Computed values

With r2SCAN+rVV10, we obtain for ScIrCo4 (space group F-43m, cubic) a net magnetization of 1.22 μB per atom.
Calculations on BaCu3O4 (space group Cmmm, orthorhombic) ((010) plane strained biaxially by +3%, remaining dimensions unchanged) with PBEsol+D3(BJ) yield a net magnetization of 0.06 μB per atom.